{"compound": "Pd5Ge", "space_group": "C2/m", "system": "(110) surface, 8.9 Å film", "method": "HSE06", "calculated energy band gap [eV]": 0.00}